rev-vdW-DF2 predicts that Nb(cyclo[CCHCHCHCH])* → Nb* + cyclo[CCHCHCHCH]* on Si-terminated NbSi₂(101̄2) (remark: the surface itself rearranges; a much lower path may exist; DFT didn't follow the whole path; the saddle is mainly another motion than the bond's breaking) has a stretched Nb-C bond length in the TS geometry (bond breaking) of 3.70 Å, a rigid-slab imaginary frequency at the first-order saddle point, given as a positive number of 73 cm⁻¹, a q_ads(TS), net Bader charge of -0.48 e and a zero-point energy contribution to the forward activation barrier of -0.07 eV.